Computed values

Si(111), with one H on each top Si atom | PBEsol ΔSCF on r²SCAN+rVV10 geometries | interior Si 2p3/2 BE (depth ≈ 4 Å, vs. E_vac, one-point calibration to experiment) 104.13 eV